{"formula": "GdCu5", "sg": "P6/mmm", "xc": "r²SCAN", "ΔEf [eV atom⁻¹]": -0.2}
{"formula": "Tl2MnCl5", "sg": "No. 123", "xc": "r²SCAN+U+rVV10", "ΔEf [eV atom⁻¹]": -1.2}
{"formula": "Mg3SiSe4Cl2", "sg": "Pnma", "xc": "r²SCAN", "ΔEf [eV atom⁻¹]": -1.4}
{"formula": "BaBeSiO4", "sg": "P63", "xc": "PBE", "ΔEf [eV atom⁻¹]": -2.9}
{"formula": "BaBeSi2O6", "sg": "No. 4", "xc": "r²SCAN", "ΔEf [eV atom⁻¹]": -3.1}
{"formula": "Na3Fe2O3N", "sg": "No. 4", "xc": "r²SCAN", "ΔEf [eV atom⁻¹]": -1.2}
{"formula": "MnV2O6 (manganese metavanadate)", "sg": "No. 98", "xc": "PBE", "ΔEf [eV atom⁻¹]": -2.1, "measured": "MnV2O6 (C2/m): formation enthalpy = -477.9 kcal/mol, or -2.303 eV/atom (298 K, calorimetry)"}
{"formula": "Gd3Ag2In", "sg": "P-3m1", "xc": "r²SCAN", "ΔEf [eV atom⁻¹]": -0.4}
{"formula": "Rb2RhInH6", "sg": "No. 225", "xc": "r²SCANh", "ΔEf [eV atom⁻¹]": -0.3}
{"formula": "ZnTe", "sg": "F-43m", "xc": "PBE", "ΔEf [eV atom⁻¹]": -0.5, "measured": "formation enthalpy = -119.3 kJ/mol, or -0.6182 eV/atom (298 K)"}
{"formula": "WCo2Ir4Ga", "sg": "No. 123", "xc": "r²SCAN", "ΔEf [eV atom⁻¹]": -0.2}
{"formula": "KTb2NiO5", "sg": "No. 62", "xc": "r²SCAN+U", "ΔEf [eV atom⁻¹]": -2.7}